First-principles data

r2SCAN meta-GGA predicts that Cr4P3 in Cmcm, #63 has a PDOS(E_F) of chromium 3d orbitals per eV per atom of Cr of 0.71 and a PDOS(E_F) of phosphorus 3p orbitals per eV per atom of P of 0.16.